[EAM (force field)] iron platinum(112̄0) in R3̄m, 6.7 Å thick film: surface energy σ = 2.83 J/m^2
[PBEsol] Cu3Sn in P63/mmc, Au substituting for Cu, 1 in 18: D(E) averaged from about 0.4 eV below to about 0.4 eV above E_F = 0.259 states/eV per atom
[PBEsol] Hf₃W₃BiSb in R3: D(E) averaged from about 0.4 eV below to about 0.4 eV above E_F = 0.581 states/eV per atom
[PBE] AgGaNBr in R3m, Si substitutional on Ga (Si_Ga), sublattice concentration 1/7 (remark: doubtful: it includes the strain energy of another functional's geometry): substitution energy = -0.21 eV
[PBE] MgCdSn₂O₆ in R3, Ga substitutional on Sn (Ga_Sn) (site 1 of 2), sublattice concentration 1/8 (remark: doubtful: it includes the strain energy of another functional's geometry): substitution energy = 1.08 eV
[PET-OMAD-S (machine-learned potential)] K₂AgInCl₆ in Fm3̄m: aggregate compressional wave velocity V_P = 3.759 km s⁻¹, transverse sound velocity v_t of the polycrystalline aggregate = 1.741 km s⁻¹, Debye temperature Θ_D from the average sound velocity = 194.5 K
[SevenNet-l3i5+D3(BJ) (machine-learned potential)] MgZn₃O₄ in R3̄m, N substitutional on O (N_O) (next to 6 Zn), sublattice concentration 1/16: substitution energy = 3.77 eV
[PET-OMat-S (machine-learned potential)] MoGeSi(110) in I4mm, 4.6 Å thick film: surface energy σ = 1.66 J/m^2
[HSE06@PBE] α-quartz-type carbon dioxide: calculated lowest direct bandgap = 8.774 eV
[SevenNet-0 (machine-learned potential)] HfZrSO₃ in Amm2: formation energy = -2.86 eV atom⁻¹
[PBE+D3(BJ)] In₂SeS in P6₃mc, nanosheet, 1-layer-thick film: mean nearest-neighbour (NN) spacing = 2.597 Å, thickness t measured between outermost atomic centres = 5.287 Å, a-axis lattice constant = 3.944 Å
[PBEsol] B1 hafnium(III) nitride, neutral Hf vacancy (V_Hf), 32 atoms/cell: D(E) averaged from about 0.4 eV below to about 0.4 eV above E_F = 0.285 states/eV per atom
[PBE] ZrTi₃O₈ in P1 (remark: doubtful: the cells may differ in a second way, such as a distortion that only some of them made, so their differences needn't come from the stated change): volume per atom = 12.4 Å³ per atom
[LDA] MgCdZn₄O₆ in P3m1, N substitutional on O (N_O) (site 3 of 6), sublattice concentration 1/18: a-axis lattice constant = 3.239 Å, unit-cell parameter c = 15.95 Å, mean dopant–neighbour distance over the 4 closest atoms = 1.937 Å, ΔV/V (per-atom volumes) = 0.000 %
[MEAM (force field)] MnFe₂Ni₉(0001) in P3̄m1, 6.1 Å thick film: surface energy σ = 1.82 J/m^2
[r2SCAN] CoPtSi₂ in Pmn2₁, Ag substitutional on Pt (Ag_Pt), sublattice concentration 1/8 (remark: doubtful: it includes the strain energy of another functional's geometry): substitution energy = 2.83 eV
[BLYP] Mg₂SnSiN₄ in Pc, neutral N vacancy (V_N) (site 1 of 4), 32 atoms/cell: net magnetic moment of the simulation cell (spin only) = 0.999 Bohr magnetons, max. atomic spin moment m_s = 0.130 Bohr magnetons
[PBEsol] Ga₆TeSe₅, nanosheet (remark: doubtful): VBM depth below vacuum = 5.70 eV
[PET-MAD-S 1.6 (machine-learned potential)] Ge₂Sb₂Se₅(010) in Cm, 11.2 Å thick film: surface energy σ = 0.03 J/m^2
[PW91] rock-salt titanium(III) nitride(001), 4.2 Å thick film: work function = 2.72 eV; vs measured: TiN (Fm-3m): work function 4.7 eV
[PBE] In3Ga3PAs5 in P3m1, neutral Ga-on-In antisite (site 1 of 3), 36-atom cell, from the pure elements (remark: doubtful): E_f = -0.32 eV
[LDA] KYC₄(010) in C2/m, 3.9 Å thick film (remark: doubtful: it includes the strain energy of another functional's geometry): surface energy σ = 0.59 J/m^2
[PET-OMat-S (machine-learned potential)] Ni7PtGeSi3 in Pm: volume per atom = 11.8 Å³ per atom
[PBE] BaNCSCl in P2₁/m, As substitutional on C (As_C), 12.5% As substitution: net magnetic moment of the simulation cell (spin only) = 1 Bohr magnetons, max. atomic spin moment m_s = 0.201 Bohr magnetons
[PET-OMat-S (machine-learned potential)] rutile GeO2 in P42/mnm, neutral Ge vacancy, 24-atom cell, Ge-rich: E_f = 10.98 eV
[PBE] TiW₄(100) in C2/m, 12.8 Å thick film: D(E) averaged from about 0.2 eV below to about 0.2 eV above E_F = 0.683 states/eV per atom
[PBEsol] Hf₈N₅ in P4̄m2: D(E) averaged from about 0.4 eV below to about 0.4 eV above E_F = 0.445 states/eV per atom
[r2SCAN] BaMg₂Tl(110) in Fm3̄m, 8.1 Å thick film (remark: doubtful: it includes the strain energy of another functional's geometry): surface energy σ = 0.44 J/m^2
[PBEsol] Ta₃TiC₄ in P4/mmm, Mg substitutional on Ti (Mg_Ti), sublattice concentration 1/4: substitution energy = 2.91 eV
[PBEsol] gamma-brass Ir₂Zn₁₁, neutral Ir vacancy (V_Ir), supercell of 26 atoms, under iridium-rich conditions (remark: doubtful): E_f = 1.68 eV
[r2SCAN] TiW₂VO₈ in Cm: magnetization M = 0.11 Bohr magnetons per atom
[SCAN] BaSrZrGeO₆ in F4̄3m, K substitutional on Ba (K_Ba), sublattice concentration 1/4 (remark: doubtful: it includes the strain energy of another functional's geometry): substitution energy = 4.56 eV